Calculated properties

| Formula | Symmetry | Case | Method | net magnetic moment of the vacancy supercell relative to the pristine supercell [μ_B] |
|---|---|---|---|---|
| CdAl3SnAs5 | P1, #1 | neutral Cd monovacancy | r2SCAN+rVV10 | 0.83 |